Simulation summary

transition-state theory on r²SCAN+rVV10 (no better than guessing on published processes) predicts that the initial uptake of bis(ethylcyclopentadienyl)ruthenium after the inhibitor iodoethane (100 Pa; a full layer wherever it stays) on pristine Ru(0001) against a methylated amorphous SiO<sub>2</sub> model of SiOCH bearing 2.8 Si-CH<sub>3</sub> and 1.4 OH groups per nm² (gas-phase precursor at a pressure of 10 Pa) (remark: this method missed its lab check on sticking probabilities; first steps on ideal surfaces, not a film's selectivity; one patch of a glass that a learned potential made; the limits are for a further step that takes 1 s or no time; the slab may have a lower form; this approach missed its lab check on selectivity; uptake on Ru(0001) is rough; uptake on SiOCH may be too high) has a lower limit of log10 of the uptake-rate ratio Ru(0001)/SiOCH at 150 °C of 12.1 and an upper limit of log10(R_Ru(0001)/R_SiOCH) for uptake at 150 °C of 16.0.